DD-RSH-CAM gives Co on Si's site in 3C-SiC (space group F-43m) (remark: a charge may not be stable; this method missed its lab check on levels) a photoluminescence linewidth at 300 K for recombination of a conduction-band electron with the defect in charge state +1 of 0.38 eV.
DD-RSH-CAM predicts that Mn on Zn's site in ZnInGaO4 (space group R3m) (remark: this method missed its lab check on levels) has a 300 K emission peak width (FWHM) for capture of a VBM hole by the 0 charge state of 0.79 eV.
DD-RSH-CAM gives carbon substituting for selenium (C_Se) in sphalerite ZnSe a 300 K emission peak width (FWHM) for capture of a VBM hole by the -2 charge state of 0.39 eV.
DD-RSH-CAM gives erbium substituting for silicon (Er_Si) in zincblende Ge0.5Si0.5 (space group F-43m, cubic) (remark: not converged with the cell's size; a charge may not be stable; this method missed its lab check on levels) a photoluminescence linewidth at 300 K for recombination of a conduction-band electron with the defect in charge state 0 of 0.30 eV.